Cd_W in free-standing monolayer 2H-WS₂ was studied in HSE (remark: such sites, shapes and spins missed their lab check), where its net Bader charge of Cd in the -1 charge state equals 0.93 e, its d_min(Cd–S) in charge state -2 equals 2.59 Å and its net Bader charge of Cd in the -2 charge state equals 0.95 e. Within r²SCAN+rVV10, a neutral Cd atom on In's site in (2×4) mixed-dimer phase of the bare InP(001) surface (2.77 nm² cell) is found to have a Bader charge of Cd in the top atomic layer of 0.27 e, a Bader charge of the Cd atom (in the second atomic layer (a fourfold site next to one cation)) of 0.55 e, a Bader charge of the Cd atom (in the second atomic layer (a fourfold site next to two cations)) of 0.34 e, a Bader charge of the Cd atom (in the second atomic layer (a threefold site next to one cation)) of 0.44 e, a Bader charge of Cd in layer 4 of 0.67 e and a sixth-layer Cd Bader charge of 0.63 e.